DFT results

Bi2WO6 in Aea2, holes by r2SCAN + SOC -> maximum S²σ/τ at room temperature 9.6 ×10¹⁰ W/(m K² s), maximum S²σ/τ at 600 K 18 ×10¹⁰ W/(m K² s), maximum S²σ/τ at 900 K 23 ×10¹⁰ W/(m K² s)
Sr₆HfO₈ in Fm3̄m, #225, electrons as charge carriers by HSE06 + SOC -> (S²σ/τ)_max at room temperature subject to abs(S) ≥ 100 μV/K 2.8 ×10¹⁰ W/(m K² s), (S²σ/τ)_max at T = 600 K subject to abs(S) ≥ 100 μV/K 11 ×10¹⁰ W/(m K² s)